Computed values

Crystal, Space group, System, Theory, Remark, Result
orthorhombic TiFeGe2(100) slab, "Pbam, orthorhombic", -, r²SCAN, -, surface energy σ 1.53 J/m2
monoclinic YHF2, "P21/m, monoclinic", -, HSE06, -, calculated energy gap 5.54 eV
trigonal KSr2GdSn12O16, "P3, trigonal", -, r²SCAN, the magnetic order is undecided, site magnetic moment (max.) 6.89 μ_B; net magnetization 0.14 T; energy change from FM to the most stable non-FM ordering 0.0 meV per magnetic atom
rhombohedral Tl2Sr(SeO4)2, "R-3m, rhombohedral", -, r2SCAN+rVV10, -, atomic volume 15.9 Å³/atom
trigonal AgAu2Al6(0001) slab, "P-3m1, trigonal", -, r²SCAN, -, electron work function 4.13 eV
tetragonal Li3Cd2Zn2NbS8, "P-4, tetragonal", -, r²SCAN, -, shear modulus of elasticity 17 GPa; E 44 GPa
orthorhombic BaAg2SiS4, "I222, orthorhombic", elements: metals, r2SCAN+rVV10, -, lowest antisite pair formation energy 1.47 eV
cubic Nb13N16, "Pm-3n, cubic", -, r²SCAN, -, E_f -1.21 eV per atom
TcHg7GeAs6P6, R3, -, r2SCAN+rVV10, the magnetic order is undecided, magnetic moment 0.14 μ_B/atom
orthorhombic AlAmN2, "Fdd2, orthorhombic", -, r²SCAN, -, shear modulus of elasticity 47 GPa; E 126 GPa
BaCu2O4, C2/m, -, HSE06, -, calculated energy gap 2.86 eV
AgMgIn2V3O12, C2/c, -, PBEsol, -, calculated energy gap 2.15 eV
orthorhombic Cd5Ga6O14(110) slab, "Cmc21, orthorhombic", slab: large, r²SCAN, -, adsorption energy of OH calculated with this run's functional 1.15 eV
tetragonal Pt3Sn(112) slab, "I4/mmm, tetragonal", -, r²SCAN, -, electron work function 5.10 eV
rhombohedral Be7Al2C2N4(11-20) slab, "R-3c, rhombohedral", -, r²SCAN, -, IP 4.75 eV
Ta4WC4, Pnma, -, r²SCAN, -, K0 325 GPa
trigonal Al2Cr4O9, "P-3c1, trigonal", -, HSE06, -, calculated smallest direct gap 4.78 eV; mass density 4.87 g/cm³; decomposition energy (negative if stable) 12 meV/atom
orthorhombic ScZrBi2, "Pnnm, orthorhombic", -, r2SCAN+rVV10, -, magnetic moment 0.00 μ_B/atom
Fe4AlSi3, P4/mmm, -, r²SCAN, -, mass density 6.66 g/cm³; decomposition energy (negative if stable) 16 meV/atom; cohesive energy per atom 4.81 eV per atom; DOS(EF) 0.28 per eV per atom
SrSnSe2, R-3m, -, DD-r2SCANH with spin-orbit coupling, -, DD-r2SCANH minimum direct gap minus fundamental gap 0.00 eV
monoclinic BiAlTe3, "P21/m, monoclinic", -, HSE06, -, calculated energy gap 0.93 eV
trigonal Co5(TeO6)(TeO3)2, "P3, trigonal", -, r2SCAN+U+rVV10, the magnetic order is undecided, site magnetic moment (max.) 2.63 μ_B; net magnetization 0.14 T; energy change from FM to the most stable non-FM ordering -10 meV per magnetic atom
hexagonal ThIrAlH2, "P63/mmc, hexagonal", -, r²SCAN, -, E_f -0.73 eV per atom
Ca4Ge2S3, P-3m1, -, HSE06, -, calculated energy gap 0.81 eV